Calculated properties

1. H-terminated Si(100)-(2×1) (one H per dimer atom), band of the rock of CH3 bonded to Si (mixed with the antisymmetric Si-C stretch of CH3 bonded to Si; the 3rd highest in wavenumber of 3 such; 3 modes per cell) at the reacting site after the step Si-H* + SiMe3Cl → Si-SiMe3* + HCl, simulation cell of 1.2 nm²: rev-vdW-DF2 (remark: not checked against measurements; the product may have lower forms) per-cell infrared absorption intensity for light polarized normal to the surface 0.1 km/mol
2. hydroxylated α-cristobalite SiO<sub>2</sub>(101) (single silanols, 4.9 OH/nm²), band of the bend of OH bonded to Hf and Si (one mode per cell) at the reacting site before the step O-HfCl3* + N2H4 → O-HfCl2(NHNH2)* + HCl (earlier: HfCl4 binds at O-H and loses Cl as HCl), simulation cell of 1.6 nm²: GGA-PBEsol (remark: not checked against measurements; rough, from few k-points) IR band intensity per simulation cell (sum over both field directions parallel to the surface) 120 km/mol
3. β-Si<sub>3</sub>N<sub>4</sub>(0001) with surface densities of 6.0 nm⁻² for NH<sub>2</sub> and 6.0 nm⁻² for NH, band of the C-H stretch of CH3 bonded to N (mixed with the antisymmetric C-H stretch of CH3 bonded to N; the 2nd highest in wavenumber of 3 such; 3 modes per cell) at the reacting site after the step N-H* + Hf(NMe2)4 → N-Hf(NMe2)3* + HNMe2, simulation cell of 1.5 nm²: rev-vdW-DF2 (remark: not checked against measurements; the product may have lower forms) per-cell infrared absorption intensity for light polarized normal to the surface 210 km/mol
4. hydroxylated monoclinic ZrO<sub>2</sub>(-111) (bridging OH density 4.5 nm⁻²), band of the symmetric Si-C stretch of CH3 bonded to Si (one mode per cell) at the reacting site after the step O-H* + SiMe3(NMe2) → O-SiMe3* + HNMe2, simulation cell of 1.3 nm²: GGA-PBEsol (remark: not checked against measurements; the product may have lower forms; rough, from few k-points) IR band intensity per simulation cell (sum over both field directions parallel to the surface) 0.8 km/mol
5. H/Si<sub>0.5</sub>Ge<sub>0.5</sub>(001)-(2×1) (covered except at the reacting site), band of the Si-Si stretch of SiH3 bonded to Si (mixed with the motion of the slab's own bonds; 2 modes per cell) at the reacting site after the step Si2H6(g) → SiH3* + SiH3* (at the two atoms of one dimer (bare Si and bare Si)), simulation cell of 2.5 nm²: GGA-PBEsol (remark: not checked against measurements; the product may have lower forms) per-cell infrared absorption intensity for light polarized normal to the surface 0.1 km/mol
6. H-terminated Ge(100)-(2×1) (one H per dimer atom), band of the Ge-H stretch of GeH bonded to three Ge (one mode per cell) at the reacting site before the step Ge-H* + SiMe3(NMe2) → Ge-SiMe3* + HNMe2, simulation cell of 1.3 nm²: GGA-PBEsol (remark: not checked against measurements) per-cell infrared absorption intensity for light polarized normal to the surface 22 km/mol
7. OH-covered monoclinic HfO<sub>2</sub>(-111) (2.3 terminal OH nm⁻², 2.3 bridging OH nm⁻²), band of the O-H stretch of hydrogen-bonded OH bonded to two Hf (one mode per cell) at the reacting site before the step O-H* + SiMe2(NMe2)2 → O-SiMe2(NMe2)* + HNMe2, simulation cell of 1.3 nm²: GGA-PBEsol (remark: not checked against measurements; rough, from few k-points) IR band intensity per simulation cell (sum over both field directions parallel to the surface) 2500 km/mol
8. (0001)-oriented α-Al<sub>2</sub>O<sub>3</sub> with a hydroxylated surface (15.3 bridging OH sites/nm²), band of the O-H stretch of OH bonded to Mo (one mode per cell) at the reacting site after the step O-MoF5* + H2O → O-MoF4(OH)* + HF (earlier: MoF6 binds at O-H and loses F as HF), simulation cell of 1.4 nm²: GGA-PBEsol (remark: not checked against measurements; the product may have lower forms; rough, from few k-points) IR band intensity per simulation cell (sum over both field directions parallel to the surface) 87 km/mol
9. Si<sub>2</sub>N<sub>2</sub>O (amorphous surface, NH<sub>2</sub>: 1.7 nm⁻², OH: 3.4 nm⁻², NH: 3.4 nm⁻²), band of the Si-O stretch of OH bonded to Si (mixed with the motion of the slab's own bonds; the higher in wavenumber of 2 such; 3 modes per cell), simulation cell of 1.2 nm²: rev-vdW-DF2 (remark: not checked against measurements; one small patch, and a learned potential made the glass) per-cell infrared absorption intensity for light polarized normal to the surface 140 km/mol
10. hydroxylated h-La<sub>2</sub>O<sub>3</sub>(0001) (10.0 OH nm⁻²), band of the bend of OH bonded to two La (the higher in wavenumber of 2 such; one mode per cell), simulation cell of 1.2 nm²: rev-vdW-DF2 (remark: not checked against measurements; one of several forms of this termination) per-cell infrared absorption intensity for light polarized normal to the surface 1.1 km/mol
11. AlN(0001) covered by 3/4 ML NH<sub>2</sub> + 1/4 ML NH<sub>3</sub> at Al atop sites, band of the antisymmetric N-H stretch of hydrogen-bonded NH3 bonded to Al (3 modes per cell), simulation cell of 1.0 nm²: r2SCAN+rVV10 (remark: not checked against measurements; the slab has an unscreened polarization field) per-cell infrared absorption intensity for light polarized normal to the surface 0.1 km/mol